Computed values

AlCu₂InTe₄ (I4̄), (1 0 0)-oriented surface, 12.2 Å film; HISS+SOC; computed smallest direct gap: 1.872 eV
CsLuTe2 (P63/mmc), (11-20) surface, 11.0 Å film; DFT-HSE06; computed smallest direct gap: 2.218 eV
CrS2 (R3m), sheet, 2 layers; HISS; computed smallest direct gap: 1.089 eV; harmonic mean of the directional hole effective masses: 0.507 m_0
YS2 (C2/m), (010) surface, 8.5 Å film; DFT (LDA); computed smallest direct gap: 1.679 eV
Al₂Se₅ (C2/m), nanosheet, 1 layer; N12-SX; computed smallest direct gap: 2.591 eV
Cd₃Se₂Te₃Zn₂ (Imm2), (1 0 0)-oriented surface, 8.7 Å film; DFT (LDA); computed smallest direct gap: 1.158 eV
BiLaO₂Se (P2₁/m), (0 1 0)-oriented surface, 4.1 Å film; HSEsol+SOC; computed smallest direct gap: 2.998 eV
Li2SrSe2 (P-3m1), (11-20) surface, 12.9 Å film; TPSS; computed smallest direct gap: 3.000 eV